Simulation summary

According to DFT (PBEsol), randomly placed Cr atoms on W sites in W (space group Im-3m) (25.0 per 100 lattice sites) has an atomic RMSD from ideal lattice sites of 0.05 Å and a max. principal strain vs. ideal crystal of equal volume, any cell, ±2 % points of 0.1 %.
At the r²SCAN+rVV10//rev-vdW-DF2 level, adsorbed NO on Ru(0001) bearing 0.6 preadsorbed 4-isopropyltoluene (p-cymene) molecules per nm² (1.59 nm² cell, cymene: p-cymene) (remark: the same calculation in rev-vdW-DF2 missed its lab check on clean surfaces; the clean surface's cell may differ in width) shows an adsorption energy difference from the bare surface (positive if weaker) of -0.12 eV.
At the PBE0-D3(BJ)//ωB97X-D3(BJ) level, Nb(iPr)F$_4$ + e⁻ → NbF$_4$ + (CH3)2CH⁻ (gas phase) (remark: not checked against measurements) shows a 0 K thermochemical threshold energy of 2.43 eV.
According to PBEsol on r²SCAN+rVV10 geometries, an isolated slab with 8 metal-atom layers built from bulk P21/c Hf$_{0.5}$Zr$_{0.5}$O$_2$ in the (101) orientation (Hf and Zr in alternate planes, with 2 H2O taken up on each face per 41 Å² cell) (remark: the same calculation in r2SCAN+rVV10 missed its lab check) has a surface energy per unit area (mean of both faces, relative to the crystal and free H2O at 0 K) of 0.30 J m⁻² and a mean H$_2$O uptake energy per molecule, relative to the adsorbate-free film (negative if downhill) of -1.769 eV.
According to ωB97M-V/C-PCM//B3LYP-D4, Al-O bond breaking by aqueous HF/H$_3$O⁺ etchant in the Al(OH)$_2$(H$_2$O)-OSi(OH)$_3$ cluster model of Al silicate (3 further explicit waters, etchant at 1 mol/L, its parts already together, a path on which the metal first binds the new group) (remark: this method missed its lab check; the metal has fewer neighbors than in many solids, so may react far more easily than its film; the metal may hold too few waters; ωB97M-V's barriers on metals are below measured ones; forms with a further bridge, which can be much lower, were left out) has a log10 of the Eyring rate constant per bond (s⁻¹) at 25 °C and 1 M preassociated etchant of -1.7.
According to HSE06 hybrid DFT, polar orthorhombic (Pca21) HfO2 with Sc on 12.5% of the cation sites and W on 6.25% of the cation sites (stress-free, one quasi-random Hf26Sc4W2O64 cell, single domain, axis 1 the long one and 3 along the polarization as counted from fluorite) (remark: not checked against measurements) has a piezoelectric constant e$_{33}$ of -1.61 C m⁻², a piezoelectric constant e$_{31}$ of -2.73 C m⁻², a piezoelectric constant e$_{32}$ of -1.70 C m⁻², a piezoelectric constant e$_{15}$ of -0.52 C m⁻² and a piezoelectric constant e$_{24}$ of 0.40 C m⁻².
At the r²SCAN+rVV10 level, Nb at the CSL interface of Mo(110) with two graphene layers (substituting for Mo 1.1 Å from the interface plane, one solute atom per 1.12 nm², matched at 16:22 surface cells, rotated by 6.2°, graphene strained by -0.1% and -2.6%) (remark: not checked against measurements; an idealized interface, with no sites tried inside the graphene) shows a solute binding energy relative to a substitutional site in bulk Mo, negative if bound of -0.37 eV.
According to RPBE on r²SCAN geometries, Ti$_\text{i}$ migration in vanadium nitride (space group P$\bar{6}$m2) (remark: not checked against measurements; a lower path may be missing) has an in-plane migration barrier, (001) plane of 1.19 eV, a dissolution energy of Ti at the rate-limiting saddle point (reference: bulk titanium) of 9.60 eV and an E$_m$ for the direct interstitial mechanism, solute never residing on a host site of 1.17 eV.